Calculated properties

amorphous HfO$_{2}$ with a surface OH density of 6.7 nm⁻², Br atom (bonded to Si, and to Hf of the surface) of intact adsorbed SiBr4, coverage 0.84 per nm² by HSE06 ΔSCF on r²SCAN+rVV10 geometries (remark: its lab check passed, but had no case like this; one small patch, and a learned potential made the glass; at best metastable, as a reacted form is lower) => core-level Br 3d5/2 binding energy (from the vacuum level of the adsorbate-free surface, calibrated to one measured line) 73.21 eV